Calculated properties

Cs2CaZn2SeS3 (space group Cm) by GGA-PBEsol -> longitudinal speed of sound in a polycrystal 3.625 km/s, transverse speed of sound in a polycrystal 2.086 km/s, elastic Debye temperature 231.6 K